Calculated properties

At the r2SCAN with HSE06 band edges level, a Se_Ga center in β-Ga₂Se₃ (Wyckoff site 4a, x = 0.03, y = 0.25, z = 0.5) shows a transition level above valence band (-2/-3) of 2.03 eV and a transition level below conduction band (-2/-3) of 0.08 eV. At the r2SCAN with HSE06 band edges level, Ge on B's site in cubic BAs in F-43m (in the growth that favours it most) (remark: further charges may be stable) shows a formation energy with Fermi level at valence band top (charge +1) of 1.22 eV and a formation energy with Fermi level at valence band top (charge 0) of 3.00 eV. According to DFT-r2SCAN, Al₄RhLa₂Ge₂(101) in I4/mmm, No. 139 (outermost layer Al, subsurface Ge) has an outer atoms move out from slab middle (Al) of -0.21 Å. According to r2SCAN with HSE06 band edges, a N_O center in Al₄CaO₇ in C2/c, No. 15 (8f (0.19, 0.44, 0.08)) has a zero phonon line (electron capture at charge 0) of 3.46 eV, a relaxation energy (electron capture at charge 0) of 1.58 eV, a mean phonon energy (electron capture at charge 0) of 72 meV, a lower bound on the Huang Rhys factor (electron capture at charge 0) of 22.1, a classical barrier to nonradiative capture (electron capture at charge 0) of 0.56 eV and an emission peak if radiative (electron capture at charge 0) of 1.88 eV. According to DFT-r2SCAN, Bi₆SeO₁₂(101̄1) in R3̄, No. 148 (outermost layer O, subsurface Bi, from the bulk band edges) has an ionization potential of 5.98 eV. At the DFT-r2SCAN level, Nb₃YS₆(0001) in P6₃/mcm, No. 193 (outermost layer a half-occupied layer of Y, subsurface 3 S) shows a surface energy of 1.09 J/m2. According to DFT-r2SCAN, a neutral V_Ru center in CsCl-type RuSi (μ_Ru at the Ru-rich limit) has a formation energy of 2.09 eV. According to DFT-r2SCAN, an Al_Hf-Ca_Hf pair in monoclinic HfO₂ (remark: the host may rearrange around Al_Hf–Ca_Hf(0); the host may rearrange around Ca_Hf(0)) has a binding energy (positive if they attract) (Al_Hf(0) + Ca_Hf(0) → Al_Hf–Ca_Hf(0)) of 1.14 eV. At the r2SCAN+U level, CrAlF₆(101̄4) in R3̄, No. 148 (outermost layer 2 F, subsurface AlCrF₂, from the bulk band edges) shows an ionization potential of 9.78 eV. According to r2SCAN with HSE06 band edges, a V_O center in BaCl₂·H₂O in Pnma, No. 62 (remark: further charges may be stable) has a transition level above valence band (+2/0) of 1.83 eV and a transition level below conduction band (+2/0) of 4.78 eV. At the DFT-r2SCAN level, B2 RuZr(111) in Pm3̄m, No. 221 (outermost layer a half-occupied layer of Ru, subsurface Zr) shows an outer atoms move out from slab middle (Ru) of -0.44 Å. According to DFT-r2SCAN, ceria (CeO₂) has a formation energy of -3.72 eV/atom. In the lab, it shows a formation enthalpy of -1089 kJ/mol (fluorite, 298 K). At the DD-RSH-CAM level, a Li_Ca center in gamma-Ca₂SiO₄ in Pnma, No. 62 (Wyckoff site 4a, x = 0, y = 0, z = 0) (remark: further charges may be stable) shows a zero phonon line (electron capture at charge 0) of 5.47 eV, a relaxation energy (electron capture at charge 0) of 1.61 eV, a mean phonon energy (electron capture at charge 0) of 76 meV, a lower bound on the Huang Rhys factor (electron capture at charge 0) of 21.2, a classical barrier to nonradiative capture (electron capture at charge 0) of 2.31 eV and an emission peak if radiative (electron capture at charge 0) of 3.86 eV. According to r2SCAN on a learned potential's paths, V_B migration in RuYB₂ in Pnma, No. 62 (path: the easiest) has a migration barrier of 1.07 eV. According to DFT-HSE06, ordered Mg₀.₅Cd₀.₅Te(010) in Pmc2₁, No. 26 (outermost layer MgTe, subsurface CdTe, from the bulk band edges) has an electron affinity of 3.65 eV. At the DFT-r2SCAN level, a neutral V_N center in GaCaN in P4/nmm, No. 129 (μ_N at the N-rich limit) shows a formation energy of 1.42 eV.